Computed values

Task: estimate the r2SCAN result for orthorhombic Ba₂Ca₃Mg₂ [Cmmm, No. 65].
Answer: plasma frequency 2.45 eV, rms Fermi velocity 3.07 ×10⁵ m/s, resistivity times mean free path 29.4 ×10⁻¹⁶ Ω m², lowest plasma frequency 0.93 eV, highest plasma frequency 3.03 eV and resistivity times mean free path along best axis 20.3 ×10⁻¹⁶ Ω m²

Task: estimate the r2SCAN result for tetragonal MnCo₂AuN [P4/mmm, No. 123].
Answer: field gradient Vzz (Au) 1.90 ×10²¹ V/m², field gradient's asymmetry (Au) 0.00, quadrupole coupling size (Au) 25.2 MHz and highest NQR line (Au) 12.6 MHz

Task: estimate the r2SCAN result for orthorhombic Sr₂Ca₃Mg₂ [Cmmm, No. 65].
Answer: states at Fermi level 0.93 per eV per atom and unenhanced Sommerfeld coefficient 15.40 mJ/(mol K²)

Task: estimate the HSE06 result for a bismuth monovacancy in tetragonal SrBiS₂F [P4/nmm, No. 129] (remark: By its imaginary polar vibration the perfect crystal would distort at 0 K, and these numbers are for the undistorted form).
Answer: transition level above valence band (+3/+1) 0.27 eV, transition level below conduction band (+3/+1) 0.95 eV, transition level above valence band (+1/-1) 0.73 eV and transition level below conduction band (+1/-1) 0.49 eV

Q: What does r2SCAN + SOC give for monoclinic FeCo₂Ni₃ [P2₁/m, No. 11]?
A: The magnetic anisotropy field is 1.7 T.

Q: What does HSE06 with a spin-orbit shift give for the HgI₂/GeBi₂Te₄ vdW heterojunction?
A: The calculated lower sheet's gap is 0.532 eV and the calculated upper sheet's gap is 2.560 eV.

Q: What does r2SCAN give for gold-197 Mössbauer spectra of tetragonal Sc₂Mg₃Ag₂Au [P4̄m2, No. 115]?
A: The quadrupole splitting (Au) is 0.32 mm/s, the field gradient Vzz (Au) is 3.06 ×10²¹ V/m² and the field gradient's asymmetry (Au) is 0.00.

Q: What does r2SCAN give for monoclinic Sc₈Pd₂Pt [C2/m, No. 12]?
A: The field gradient Vzz (Pt) is -9.71 ×10²¹ V/m² and the field gradient's asymmetry (Pt) is 0.38.

Task: estimate the r2SCAN with HSE06's shift result for non-crystalline S-Ga (19 at.% Ga, balance S).
Answer: calculated Tauc gap 2.432 eV

Q: What does HSE06 + SOC give for orthorhombic PdO₂ [Pnnm, No. 58]?
A: The undoped carriers of each sign (600 K) is 4.2e+14 per cm³.

Task: estimate the HSE06 + SOC result for a Ga₀.₈₁₂₅In₀.₁₈₇₅N/Al₀.₉₃₇₅In₀.₀₆₂₅N heterostructure, (0001) orientation, at the in-plane lattice constant of GaN (remark: this method failed a lab check: barrier for holes).
Answer: hole barrier from the first layer into the second 0.680 eV

Task: estimate the r2SCAN result for orthorhombic Sc₃AuN [Imma, No. 74].
Answer: field gradient Vzz (Au) -11.6 ×10²¹ V/m², field gradient's asymmetry (Au) 0.06, quadrupole coupling size (Au) 154 MHz and highest NQR line (Au) 76.8 MHz